DFT results

CsZr₂F₉ in I4/mcm | r²SCAN+rVV10 | volume per atom: 17.6 Å^3/atom
InTaF3 in P21/c | r2SCAN | volume per atom: 18.1 Å^3/atom
Ru₂Ge in Pnma | r2SCAN | volume per atom: 13.8 Å^3/atom
Fe5Mo3O12 in R-3 | r²SCAN+U | volume per atom: 10.9 Å^3/atom
Ba₅CAs₂ in C2/m | r2SCAN | volume per atom: 47.9 Å^3/atom
B₂TeS₂ in P2/m | r²SCAN+rVV10 | volume per atom: 17.9 Å^3/atom
MgGeBi₂ in P-4m2 | r²SCAN+rVV10 | volume per atom: 28.2 Å^3/atom
BaSnNbN₃ in P2₁/c | r2SCAN | volume per atom: 19.6 Å^3/atom
CuGa₂VN₄ in P-3m1 | r2SCAN | volume per atom: 11.1 Å^3/atom
HfCoPdSn in F-43m | r²SCAN+rVV10 | volume per atom: 16.4 Å^3/atom
SnNbF₆ in P-3 | r²SCAN+rVV10 | volume per atom: 15.5 Å^3/atom
SrY₃Cu₄O₈ in R-3m | r2SCAN | volume per atom: 15.9 Å^3/atom
Sb₂SiTe₅ in I4/mmm | r²SCAN+rVV10 | volume per atom: 29.4 Å^3/atom
Ta₂Ni₇Se in P4/nmm | r²SCAN+rVV10 | volume per atom: 13.0 Å^3/atom
Ag₃CuTeS in P4₃32 | HSE06+D3 | volume per atom: 19.8 Å^3/atom
Cu₅RuO₄ in P2/m | r2SCAN | volume per atom: 11.7 Å^3/atom
SrAl₂F₈ in Cmmm | r²SCAN+rVV10 | volume per atom: 13.8 Å^3/atom
BaTi₄Cu₂ in P4₂/mnm | r2SCAN | volume per atom: 20.3 Å^3/atom
YC (yttrium monocarbide) in Cmcm | r²SCAN+rVV10 | volume per atom: 17.9 Å^3/atom
NbP₂Se₇ in F222 | r²SCAN+rVV10 | volume per atom: 26.7 Å^3/atom
Zn2Sn2As3P in P1 | r²SCAN+rVV10 | volume per atom: 24.3 Å^3/atom
ZnSiO₂ in R-3m | r2SCAN | volume per atom: 12.5 Å^3/atom
BiCuNi₂O₆ in Ibca | r²SCAN+U+rVV10 | volume per atom: 11.0 Å^3/atom
ScInSe3 in F222 | r²SCAN+rVV10 | volume per atom: 24.9 Å^3/atom